First-principles data

Mo3Al (space group Pm-3n), O at an interstitial site, most stable site, O next to 1 Al and 3 Mo
functional: r2SCAN meta-GGA
O LVM energy (lowest of 3 modes, fixed host): 63 meV
O LVM energy (middle of 3 modes, fixed host): 70 meV
vibrational quantum hν of O in a rigid host (stiffest of three modes): 90 meV

Al (space group Fm-3m), O trapped at a vacancy, O next to 3 Al
functional: r2SCAN meta-GGA
O LVM energy (lowest of 3 modes, fixed host): 39 meV
O LVM energy (middle of 3 modes, fixed host): 69 meV
vibrational quantum hν of O in a rigid host (stiffest of three modes): 69 meV

palladium (space group Fm-3m), interstitial O diffusion, at the highest saddle for diffusion in three dimensions, O next to 3 Pd
functional: r2SCAN meta-GGA
remark: run without spin, though r2SCAN would give the crystal moments
lower O vibrational frequency ħω normal to the jump path in a rigid host lattice: 65 meV
vibrational quantum of O for the higher of two modes orthogonal to the reaction coordinate (rigid host): 65 meV

tantalum mononitride (space group P-6m2), oxygen trapped by the tantalum vacancy, O next to 2 Ta and 4 N
functional: r2SCAN meta-GGA
O LVM energy (lowest of 3 modes, fixed host): 53 meV
O LVM energy (middle of 3 modes, fixed host): 76 meV
vibrational quantum hν of O in a rigid host (stiffest of three modes): 98 meV

titanium disilicide (space group Cmcm), interstitial O diffusion, at the highest saddle for diffusion within the (010) plane, O next to 3 Si and 1 Ti
functional: r2SCAN meta-GGA
lower O vibrational frequency ħω normal to the jump path in a rigid host lattice: 54 meV
vibrational quantum of O for the higher of two modes orthogonal to the reaction coordinate (rigid host): 80 meV

Ru2Al3 (space group I4/mmm), O at an interstitial site, most stable site, O next to 3 Al and 1 Ru
functional: r2SCAN meta-GGA
O LVM energy (lowest of 3 modes, fixed host): 47 meV
O LVM energy (middle of 3 modes, fixed host): 54 meV
vibrational quantum hν of O in a rigid host (stiffest of three modes): 90 meV

Ni2Al3 (space group P-3m1), interstitial O diffusion, at the highest saddle for diffusion within the (001) plane, O next to 2 Al and 1 Ni
functional: r2SCAN meta-GGA
lower O vibrational frequency ħω normal to the jump path in a rigid host lattice: 46 meV
vibrational quantum of O for the higher of two modes orthogonal to the reaction coordinate (rigid host): 84 meV

WC (space group P-6m2), interstitial O, most stable site, O next to 3 W and 6 C
functional: r2SCAN meta-GGA
O LVM energy (lowest of 3 modes, fixed host): 53 meV
O LVM energy (middle of 3 modes, fixed host): 115 meV
vibrational quantum hν of O in a rigid host (stiffest of three modes): 115 meV

tantalum heminitride (space group P-31m), oxygen trapped by the nitrogen vacancy, the lowest of the inequivalent N sites, O next to 6 Ta
functional: r2SCAN meta-GGA
O LVM energy (lowest of 3 modes, fixed host): 51 meV
O LVM energy (middle of 3 modes, fixed host): 51 meV
vibrational quantum hν of O in a rigid host (stiffest of three modes): 55 meV

zirconium (space group P63/mmc), O at a vacancy trap site, O next to 5 Zr
functional: r2SCAN meta-GGA
O LVM energy (lowest of 3 modes, fixed host): 45 meV
O LVM energy (middle of 3 modes, fixed host): 50 meV
vibrational quantum hν of O in a rigid host (stiffest of three modes): 52 meV

RuSi (space group Pm-3m), interstitial O, most stable site, O next to 2 Si
functional: r2SCAN meta-GGA
O LVM energy (lowest of 3 modes, fixed host): 27 meV
O LVM energy (middle of 3 modes, fixed host): 29 meV
vibrational quantum hν of O in a rigid host (stiffest of three modes): 84 meV

titanium trialuminide (space group I4/mmm), oxygen trapped by the titanium vacancy, O next to 3 Al and 1 Ti
functional: r2SCAN meta-GGA
O LVM energy (lowest of 3 modes, fixed host): 36 meV
O LVM energy (middle of 3 modes, fixed host): 57 meV
vibrational quantum hν of O in a rigid host (stiffest of three modes): 60 meV

hafnium mononitride (space group Fm-3m), oxygen trapped by the nitrogen vacancy, O next to 6 Hf
functional: r2SCAN meta-GGA
O LVM energy (lowest of 3 modes, fixed host): 43 meV
O LVM energy (middle of 3 modes, fixed host): 43 meV
vibrational quantum hν of O in a rigid host (stiffest of three modes): 43 meV

nickel monoaluminide (space group Pm-3m), O at an interstitial site, most stable site without zero-point energy, O next to 2 Al and 2 Ni
functional: r2SCAN meta-GGA
O LVM energy (lowest of 3 modes, fixed host): 45 meV
O LVM energy (middle of 3 modes, fixed host): 62 meV
vibrational quantum hν of O in a rigid host (stiffest of three modes): 82 meV

titanium monosilicide (space group Pnma), interstitial O diffusion, at the highest saddle for diffusion in three dimensions, O next to 1 Si and 2 Ti
functional: r2SCAN meta-GGA
lower O vibrational frequency ħω normal to the jump path in a rigid host lattice: 60 meV
vibrational quantum of O for the higher of two modes orthogonal to the reaction coordinate (rigid host): 94 meV